Compound & Symmetry & System & Method & Volume [Å3/atom] \\
\hline
Ge4S3Se5 & C2, no. 5 & +1% biaxial strain in the (001) plane & optB88-vdW & 26.9 \\
Mg2CdZnO4 & P4/mmm, no. 123 & -2% uniaxial strain along [110] & PET-OMat-S (machine-learned potential) & 11.0 \\